Compound; Space group; System; Theory; Remark; Result
ZrCo3Ni3Ge6; P31m, No. 157; neutral Co vacancy (VCo), 39-atom host supercell; DFT-PBEsol; -; N(E) within ~0.4 eV of EF 0.696 states/eV per atom
TaNb3Al12; P2/m, No. 10; neutral Nb-on-Al antisite (NbAl) (site 6 of 6), 32-atom host supercell; rev-vdW-DF2; -; N(E) within ~0.4 eV of EF 0.261 states/eV per atom
Ta2Mo3CrC6; P3m1, No. 156; -; r2SCAN+SOC; -; N(E) within ~0.4 eV of EF 0.425 states/eV per atom
Ag2IrF6; P-31m, No. 162; -; DFT (LDA); doubtful: it relaxed to a cell whose proportions differ from the given one's by over 8%; "N(E) within ~0.4 eV of EF 0.656 states/eV per atom; degree of spin polarisation around EF -34.75 %; maximum atom-resolved spin moment 0.422 μB"
Pt2NiZn; P4/mmm, No. 123; Cu incorporated on the Ni sublattice (CuNi), 1 out of 8; r2SCAN+rVV10; -; "N(E) within ~0.4 eV of EF 0.624 states/eV per atom; degree of spin polarisation around EF -39.74 %; M_tot per cell 8.79 μB; maximum atom-resolved spin moment 0.955 μB"
Au3Cu; Pm-3m, No. 221; Pt incorporated on the Au sublattice (PtAu), 1 out of 24; DFT-PBEsol; -; N(E) within ~0.4 eV of EF 0.282 states/eV per atom
Sr3FeCu2O9; P-3, No. 147; neutral Cu vacancy (VCu), 45-atom host supercell; DFT-PBEsol; -; "N(E) within ~0.4 eV of EF 0.595 states/eV per atom; degree of spin polarisation around EF -20.09 %; M_tot per cell 13.1 μB; maximum atom-resolved spin moment 2.146 μB"
La2Cu3Ga6; P-62m, No. 189; -; DFT-r2SCAN; -; N(E) within ~0.4 eV of EF 0.479 states/eV per atom
Hf5C4N; C2/m, No. 12; -; SCAN+rVV10; -; N(E) within ~0.4 eV of EF 0.142 states/eV per atom
Ta2Ge; I4/mcm, No. 140; neutral Ge vacancy (VGe), 24-atom host supercell; DFT-HSE06; -; N(E) within ~0.4 eV of EF 0.484 states/eV per atom
PtNi2Ga; I-4m2, No. 119; neutral Ni vacancy (VNi) (site 1 of 2), 32-atom host supercell; DFT-PBEsol; -; N(E) within ~0.4 eV of EF 1.162 states/eV per atom
La2PtNi4Sb3; C222, No. 21; Sn incorporated on the Sb sublattice (SnSb) (5-fold site), 1 out of 9; DFT-HSE06; -; N(E) within ~0.4 eV of EF 0.436 states/eV per atom
Ta5MoIr6; Cm, No. 8; dopants on nearby sites; DFT-HSE06; -; N(E) within ~0.4 eV of EF 0.556 states/eV per atom
Cr23C6; Fm-3m, No. 225; -; TM; -; N(E) within ~0.4 eV of EF 0.837 states/eV per atom
Ag4Sn2Se5; P-1, No. 2; P incorporated on the Se sublattice (PSe) (next to 6 Sn), 1 out of 15; DFT-r2SCAN; -; N(E) within ~0.4 eV of EF 0.463 states/eV per atom
MgTi5; P-6m2; -; DFT-PBEsol; -; N(E) within ~0.4 eV of EF 1.214 states/eV per atom
Sc3MnS6; R3; Pb substituting for Sc (site 1 of 3), 1 in 9; DFT-HSE06; -; "N(E) within ~0.4 eV of EF 0.150 states/eV per atom; degree of spin polarisation around EF 88.27 %; M_tot per cell 11 μB; maximum atom-resolved spin moment 4.511 μB"
Hf2Ti2SSe7; P3m1, No. 156; neutral Ti-on-Hf antisite (TiHf) (next to 3 S and 3 Se), 36-atom host supercell; optB88-vdW; -; N(E) within ~0.4 eV of EF 0.330 states/eV per atom
Ti4VCrN6; C2/m, No. 12; neutral Ti vacancy (Vac_Ti) (site 2 of 2), 24-atom host supercell; DFT (LDA); doubtful; "N(E) within ~0.4 eV of EF 0.466 states/eV per atom; degree of spin polarisation around EF 5.04 %; M_tot per cell 2.511 μB; maximum atom-resolved spin moment 2.032 μB"
Ni5Al2Ge; C2/m, No. 12; Cu incorporated on the Al sublattice (CuAl), 1 out of 8; r2SCAN+rVV10; doubtful: the average over energy may be far from the value at the Fermi level itself, and can even change the other way; N(E) within ~0.4 eV of EF 0.595 states/eV per atom
Y3Ir2AgIn3; P31m; -; DFT-HSE06; -; N(E) within ~0.4 eV of EF 0.473 states/eV per atom
YCoAl5; P4/mmm, No. 123; Ge incorporated on the Al sublattice (GeAl) (12-fold site), 1 out of 20; DFT-PBEsol; doubtful: the k-mesh, or the interpolation on it, may be too coarse; N(E) within ~0.4 eV of EF 0.340 states/eV per atom
Pt3Cu2In; C2/m, No. 12; Ni incorporated on the Pt sublattice (NiPt) (next to 6 Cu, 2 In and 4 Pt), 1 out of 18; r2SCAN+SOC; -; N(E) within ~0.4 eV of EF 0.420 states/eV per atom
In5N2PAs2; Imm2, No. 44; neutral In vacancy (VIn) (next to 3 N), 30-atom host supercell; DFT-HSE06; -; N(E) within ~0.4 eV of EF 0.269 states/eV per atom